The ligand transfer Cl* + SiI(CH3)3 → I* + SiCl(CH3)3, which hands I to a top Mg atom (originally bonded to 5 Cl) on MgCl2(10-14) (lateral cell area of 1.56 nm²) was studied in r2SCAN+rVV10, where its I-Mg distance at the transition state (a bond that the reaction forms) equals 2.75 Å, its Si-Cl distance at the transition state (a bond that the reaction forms) equals 2.58 Å, its Si-I distance at the transition state (a bond that the reaction breaks) equals 3.19 Å, its Cl-Mg distance at the transition state (a bond that the reaction breaks) equals 2.59 Å and its lower bound on the transition state's imaginary frequency equals 116 cm-1.